| Compound | System | Functional | Remark | Result |
|---|---|---|---|---|
| am-In2O3 | O atom (of those within 4 Å) whose 1s level changes most at an O vacancy (charge +2) | HSE06 on r2SCAN geometries | such values missed their lab check; a learned potential made the glass; some sites aren't minima in HSE06; some sites include a lasting rearrangement of the glass | mean magnitude of the ¹⁷O quadrupolar coupling constant C_Q over 29 sites 4.02 MHz; minimum magnitude of the ¹⁷O quadrupolar coupling constant C_Q over 29 sites 0.81 MHz; max abs(C_Q) of ¹⁷O over 29 sites 6.81 MHz; 1σ spread in the magnitude of C_Q(¹⁷O) across 29 sites 1.71 MHz; size of the quadrupole coupling C_Q of ¹⁷O, mean over the 17 sites where it's bonded to 3 In 5.09 MHz; size of the quadrupole coupling C_Q of ¹⁷O, mean over the 11 sites where it's bonded to 4 In 2.53 MHz |
| amorphous In-Ga-Zn oxide (In:Ga:Zn = 2:1:2) | O atom (of those within 4 Å) whose 1s level changes most at an O vacancy (charge 0) | LAK on r2SCAN geometries | such values missed their lab check; a learned potential made the glass; some sites may ionize in a larger cell; some sites include a lasting rearrangement of the glass | 3-site mean of the magnitude of C_Q = eQV_zz/h for O-17 bound to 1 In and 2 Ga 4.50 MHz |
| a-In–Ga–Zn–O with cation ratio In:Ga:Zn = 3:2:1 | hydroxyl's O at interstitial H (charge -1; with two electrons trapped on metals) | LAK on r2SCAN geometries | such values missed their lab check; a learned potential made the glass; most sites may ionize in a larger cell; some sites aren't minima in HSE06; some sites include a lasting rearrangement of the glass; most sites are probably less stable than at charge +1 | mean magnitude of the ¹⁷O quadrupolar coupling constant C_Q over 32 sites 5.72 MHz; minimum magnitude of the ¹⁷O quadrupolar coupling constant C_Q over 32 sites 3.68 MHz; max abs(C_Q) of ¹⁷O over 32 sites 7.46 MHz; 1σ spread in the magnitude of C_Q(¹⁷O) across 32 sites 1.01 MHz; 9-site mean of the magnitude of C_Q = eQV_zz/h for O-17 bound to 2 In and 1 Ga 5.56 MHz; 3-site mean of the magnitude of C_Q = eQV_zz/h for O-17 bound to 2 In and 1 Zn 6.04 MHz |
| amorphous In-Zn-O with In:Zn = 1:2 | O atom (of those within 4 Å) whose 1s level changes most at interstitial H (charge -1) | HSE06 on r2SCAN geometries | such values missed their lab check; a learned potential made the glass; some sites may ionize in a larger cell; some sites aren't minima in HSE06; some sites include a lasting rearrangement of the glass; most sites probably have a lower form | 8-site mean of the magnitude of C_Q = eQV_zz/h for O-17 bound to 1 In and 3 Zn 2.58 MHz |
| amorphous In-Ga-Zn oxide (In:Ga:Zn = 10:1:1) | O atom (of those within 4 Å) whose 1s level changes most at an O vacancy holding one H (charge -1; with two electrons trapped on metals) | HSE06 on r2SCAN geometries | such values missed their lab check; a learned potential made the glass; most sites may ionize in a larger cell; some sites aren't minima in HSE06; some sites include a lasting rearrangement of the glass; most sites are probably less stable than at charge +1 | mean magnitude of the ¹⁷O quadrupolar coupling constant C_Q over 23 sites 3.80 MHz; minimum magnitude of the ¹⁷O quadrupolar coupling constant C_Q over 23 sites 0.73 MHz; max abs(C_Q) of ¹⁷O over 23 sites 6.49 MHz; 1σ spread in the magnitude of C_Q(¹⁷O) across 23 sites 1.66 MHz; 4-site mean of the magnitude of C_Q = eQV_zz/h for O-17 bound to 2 In and 1 Ga 5.24 MHz; 4-site mean of the magnitude of C_Q = eQV_zz/h for O-17 bound to 2 In and 1 Zn 4.61 MHz |
| amorphous In-Ga-O with In:Ga = 2:1 | O atom (of those within 4 Å) whose 1s level changes most at an O vacancy holding one H (charge -1; with two electrons trapped on metals) | LAK on r2SCAN geometries | such values missed their lab check; a learned potential made the glass; most sites may ionize in a larger cell; some sites aren't minima in HSE06; some sites include a lasting rearrangement of the glass; most sites are probably less stable than at charge +1 | mean magnitude of the ¹⁷O quadrupolar coupling constant C_Q over 23 sites 3.70 MHz; minimum magnitude of the ¹⁷O quadrupolar coupling constant C_Q over 23 sites 1.67 MHz; max abs(C_Q) of ¹⁷O over 23 sites 5.10 MHz; 1σ spread in the magnitude of C_Q(¹⁷O) across 23 sites 1.18 MHz; 7-site mean of the magnitude of C_Q = eQV_zz/h for O-17 bound to 2 In and 1 Ga 4.18 MHz; 3-site mean of the magnitude of C_Q = eQV_zz/h for O-17 bound to 2 In and 2 Ga 3.57 MHz |
| amorphous In-Ga-Zn oxide (In:Ga:Zn = 1:1:4) | O atom (of those within 4 Å) whose 1s level changes most at interstitial H (charge -1) | LAK on r2SCAN geometries | such values missed their lab check; a learned potential made the glass; some sites include a lasting rearrangement of the glass; most sites probably have a lower form | mean magnitude of the ¹⁷O quadrupolar coupling constant C_Q over 24 sites 3.20 MHz; minimum magnitude of the ¹⁷O quadrupolar coupling constant C_Q over 24 sites 0.90 MHz; max abs(C_Q) of ¹⁷O over 24 sites 4.57 MHz; 1σ spread in the magnitude of C_Q(¹⁷O) across 24 sites 1.02 MHz; 3-site mean of the magnitude of C_Q = eQV_zz/h for O-17 bound to 1 Ga and 3 Zn 2.45 MHz; size of the quadrupole coupling C_Q of ¹⁷O, mean over the 3 sites where it's bonded to 1 In, 1 Ga and 1 Zn 4.27 MHz |
| a-In–Ga–Zn–O with cation ratio In:Ga:Zn = 3:1:2 | hydroxyl's O at interstitial H (charge +1) | HSE06 on r2SCAN geometries | such values missed their lab check; a learned potential made the glass; some sites aren't minima in HSE06; some sites include a lasting rearrangement of the glass | mean magnitude of the ¹⁷O quadrupolar coupling constant C_Q over 29 sites 5.46 MHz; minimum magnitude of the ¹⁷O quadrupolar coupling constant C_Q over 29 sites 2.39 MHz; max abs(C_Q) of ¹⁷O over 29 sites 6.93 MHz; 1σ spread in the magnitude of C_Q(¹⁷O) across 29 sites 1.03 MHz; 9-site mean of the magnitude of C_Q = eQV_zz/h for O-17 bound to 2 In and 1 Zn 5.30 MHz |
| amorphous In-Zn-O with In:Zn = 1:1 | O atom (of those within 4 Å) whose 1s level changes most at an O vacancy holding one H (charge -1; with two electrons trapped on metals) | r2SCAN meta-GGA | such values missed their lab check; a learned potential made the glass; most sites may ionize in a larger cell; some sites aren't minima in HSE06; most sites are probably less stable than at charge +1 | 4-site mean of the magnitude of C_Q = eQV_zz/h for O-17 bound to 1 In and 3 Zn 2.86 MHz |
| amorphous In-Zn oxide (In:Zn = 2:1) | O atom (of those within 4 Å) whose 1s level changes most at an O vacancy holding one H (charge +1) | HSE06 on r2SCAN geometries | such values missed their lab check; a learned potential made the glass; some sites aren't minima in HSE06; some sites include a lasting rearrangement of the glass | size of the quadrupole coupling C_Q of ¹⁷O, mean over the 7 sites where it's bonded to 4 In 2.28 MHz |
| amorphous Ga-Zn oxide (Ga:Zn = 5:1) | O atom (of those within 4 Å) whose 1s level changes most at an O vacancy holding one H (charge -1; with two electrons trapped on metals) | LAK on r2SCAN geometries | such values missed their lab check; a learned potential made the glass; some sites include a lasting rearrangement of the glass | mean magnitude of the ¹⁷O quadrupolar coupling constant C_Q over 27 sites 4.58 MHz; minimum magnitude of the ¹⁷O quadrupolar coupling constant C_Q over 27 sites 2.02 MHz; max abs(C_Q) of ¹⁷O over 27 sites 6.38 MHz; 1σ spread in the magnitude of C_Q(¹⁷O) across 27 sites 1.02 MHz; size of the quadrupole coupling C_Q of ¹⁷O, mean over the 4 sites where it's bonded to 2 Ga 5.75 MHz; 4-site mean of the magnitude of C_Q = eQV_zz/h for O-17 bound to 2 Ga and 1 Zn 4.43 MHz |
| amorphous In-Ga-O with In:Ga = 1:1 | O atom (of those within 4 Å) whose 1s level changes most at an O vacancy (charge 0) | r2SCAN meta-GGA | such values missed their lab check; a learned potential made the glass; some sites may ionize in a larger cell; some sites aren't minima in HSE06; some sites include a lasting rearrangement of the glass | 3-site mean of the magnitude of C_Q = eQV_zz/h for O-17 bound to 2 In and 2 Ga 3.19 MHz; size of the quadrupole coupling C_Q of ¹⁷O, mean over the 3 sites where it's bonded to 3 In 4.24 MHz; 3-site mean of the magnitude of C_Q = eQV_zz/h for O-17 bound to 3 In and 1 Ga 3.26 MHz; 5-site mean of the magnitude of C_Q = eQV_zz/h for O-17 bound to 1 In and 2 Ga 5.10 MHz |
| underdense amorphous InGaZnO4 of density 4.75 g/cm³ | hydroxyl's O at interstitial H (charge -1; with two electrons trapped on metals) | r2SCAN meta-GGA | such values missed their lab check; a learned potential made the glass; some sites may ionize in a larger cell; some sites aren't minima in HSE06; some sites include a lasting rearrangement of the glass; most sites are probably less stable than at charge +1 | 7-site mean of the magnitude of C_Q = eQV_zz/h for O-17 bound to 1 In and 1 Zn 6.24 MHz; 4-site mean of the magnitude of C_Q = eQV_zz/h for O-17 bound to 1 In and 2 Zn 6.39 MHz |
| amorphous In-Ga-O with In:Ga = 3:1 | O atom (of those within 4 Å) whose 1s level changes most at interstitial H (charge -1) | r2SCAN meta-GGA | such values missed their lab check; a learned potential made the glass; some sites may ionize in a larger cell; some sites aren't minima in HSE06; some sites include a lasting rearrangement of the glass; most sites probably have a lower form | mean magnitude of the ¹⁷O quadrupolar coupling constant C_Q over 34 sites 3.83 MHz; minimum magnitude of the ¹⁷O quadrupolar coupling constant C_Q over 34 sites 1.04 MHz; max abs(C_Q) of ¹⁷O over 34 sites 6.30 MHz; 1σ spread in the magnitude of C_Q(¹⁷O) across 34 sites 1.46 MHz; 8-site mean of the magnitude of C_Q = eQV_zz/h for O-17 bound to 2 In and 1 Ga 4.76 MHz; size of the quadrupole coupling C_Q of ¹⁷O, mean over the 10 sites where it's bonded to 3 In 4.09 MHz |